Simulation summary

tetragonal Sc5CoGa4 (space group P4/mmm) / r2SCAN meta-GGA / net magnetic moment: 0.07 μB/atom
rhombohedral Mg2NbVO6 (space group R3) / r²SCAN+U / net magnetic moment: 0.00 μB/atom